Computed values

Compound; System; Functional; Remark; log10 of the forward rate coefficient in s⁻¹ at 200 °C; log10 of the forward rate coefficient in s⁻¹ at 300 °C; log10 of the forward rate coefficient in s⁻¹ at 400 °C
reaction Al(N(CH3)2)(acac)* → Al(N(CH3)2)* + acac* on Al-terminated θ-CuAl2(001); acac: acetylacetonate; harmonic transition-state theory on r2SCAN+rVV10//rev-vdW-DF2; "the same calculation in rev-vdW-DF2 missed its lab check on barriers; DFT didn't follow the whole path"; 1.1; 3.2; 4.6